When the (111) surface of fluorite-type titanium dihydride (film thickness 10.2 Å) is calculated with DFT (PBE), the surface energy is 1.30 J/m2. When the (001) surface of Cu$_2$Ti in Cmcm, No. 63 (film thickness 6.5 Å) is calculated with r2SCAN meta-GGA, the surface energy is 1.78 J/m2. We ran revTPSS on the (110) surface of B1 calcium monoselenide (film thickness 10.5 Å) and found that its surface energy is 0.86 J/m2. We ran DFT (PBE) on the (110) surface of tantalum tetratelluride in P4/mcc, No. 124 (film thickness 14.1 Å) and found that its surface energy is 0.17 J/m2. When the (100) surface of CoCu$_2$O$_3$ in Pmmn, No. 59 (film thickness 5.7 Å) is calculated with DFT (PBE) (remark: not the ground state), the surface energy is 0.50 J/m2. When the (110) surface of AlAu$_2$Mn in Fm-3m, No. 225 (film thickness 4.5 Å) is calculated with LDA (VWN) (remark: doubtful: it includes the strain energy of another functional's geometry), the surface energy is 1.38 J/m2. We ran MACE-MPA-0 (machine-learned potential) on the (100) surface of ZnCd$_2$S$_2$Se in I-4m2, No. 119 (film thickness 8.1 Å) and found that its surface energy is 0.29 J/m2. We ran DFT-LDA on the (11-20) surface of SnPb$_2$S$_2$Se in P3m1, No. 156 (film thickness 6.4 Å) (remark: doubtful: it includes the strain energy of another functional's geometry) and found that its surface energy is 0.53 J/m2. We ran PET-MAD-S 1.6 (machine-learned potential) on the (110) surface of Sn$_4$PbSe$_5$ in I4/mmm, No. 139 (film thickness 12.0 Å) and found that its surface energy is 0.13 J/m2. When the (11-20) surface of AlB2-type niobium diboride (film thickness 6.2 Å) is calculated with SevenNet-l3i5 (machine-learned potential), the surface energy is 1.93 J/m2. We ran DFT (PBEsol) on the (010) surface of ordered Al$_{0.5}$In$_{0.25}$Ga$_{0.25}$Te$_{0.75}$Se$_{0.25}$ in Immm, No. 71 (film thickness 11.7 Å) and found that its surface energy is 0.29 J/m2. We ran DFT-LDA on the (010) surface of disodium sulfide in Pnma, No. 62 (film thickness 8.6 Å) (remark: doubtful: it includes the strain energy of another functional's geometry) and found that its surface energy is 0.52 J/m2. When the (010) surface of Ti$_9$Se$_2$ in Pbam, No. 55 (film thickness 23.0 Å) is calculated with DFT-LDA (remark: doubtful: it includes the strain energy of another functional's geometry), the surface energy is 1.66 J/m2. When the (100) surface of VTa$_5$C$_6$ in C2/m, No. 12 (film thickness 13.2 Å) is calculated with DFT-LDA, the surface energy is 1.72 J/m2. We ran DFT (PBEsol) on the (010) surface of ordered Zr$_{0.5}$Ti$_{0.5}$Si in Pmc2$_1$, No. 26 (film thickness 10.3 Å) and found that its surface energy is 2.53 J/m2. We ran DFT (PBEsol) on the (11-20) surface of ordered In$_{0.5}$Al$_{0.5}$P$_{0.5}$Sb$_{0.5}$ in R3m, No. 160 (film thickness 6.3 Å) and found that its surface energy is 0.50 J/m2. When the (101) surface of Fe$_2$KAs$_2$ in I4/mmm, No. 139 (film thickness 3.6 Å) is calculated with AM05 (remark: doubtful: it includes the strain energy of another functional's geometry), the surface energy is 1.03 J/m2. When the (100) surface of rutile stannic oxide (film thickness 11.9 Å) is calculated with DFT-LDA (remark: doubtful: it includes the strain energy of another functional's geometry), the surface energy is 1.58 J/m2. When the (010) surface of ZnGeN2 in P21/c (6.4 Å film) is calculated with PET-OMat-S (machine-learned potential), the surface energy is 1.20 J/m2. We ran PBE+D3(BJ) on the (001) surface of argutite (germanium oxide) (film thickness 8.7 Å) (remark: doubtful: it includes the strain energy of another functional's geometry) and found that its surface energy is 2.28 J/m2. We ran DFT (PBE) on the (110) surface of ordered Ge$_{0.5}$Si$_{0.5}$O$_2$ in I4$_1$md, No. 109 (film thickness 4.3 Å) (remark: doubtful: it includes the strain energy of another functional's geometry) and found that its surface energy is 0.81 J/m2. We ran DFT (PBE) on the (11-20) surface of InAlSbBi in R3m, No. 160 (film thickness 4.6 Å) and found that its surface energy is 0.30 J/m2. We ran PET-OMAD-S (machine-learned potential) on the (11-20) surface of GaAlAsBi in R3m, No. 160 (film thickness 10.8 Å) and found that its surface energy is 0.39 J/m2. We ran PET-MAD-S 1.6 (machine-learned potential) on the (10-10) surface of trigonal iridium ditelluride (film thickness 3.4 Å) and found that its surface energy is 0.70 J/m2.